Simulation summary

Compound, Symmetry, Theory, Average Bader charge of La [e], Average Bader charge of Ag [e], Average Bader charge of Al [e], Average Bader charge of Sn [e]
tetragonal Ag3 Al4 La2 Sn1, P-4m2, r²SCAN, 1.47, -1.80, 0.91, -1.19